RPBE//r2SCAN+rVV10 predicts that the reaction Hf(HCOO)3* + Cl* + HCOOH(g) → Hf(HCOO)4* + HCl(g) at a top Hf atom (originally bonded to 4 O and 3 Cl) on surface-chlorinated monoclinic HfO<sub>2</sub>(-111) (Cl coverage: 9.2 atoms/nm²) (cell area 1.31 nm²) (remark: not checked against measurements; includes the strain of a crowded layer; may include a rearrangement of the surface) has a ligand uptake energy (negative = exothermic) of -0.36 eV. HSE06-D3(BJ)//r2SCAN+rVV10 gives the reaction Al* + F* + Zn(C2H5)2(g) → Al(C2H5)* + ZnF(C2H5)(g) at a top Al atom (originally bonded to 5 F) on α-AlF3(01-12) at its fivefold site (1.92 nm² cell) (remark: not checked against measurements; a state may be metastable) a ligand uptake energy (negative = exothermic) of 1.32 eV.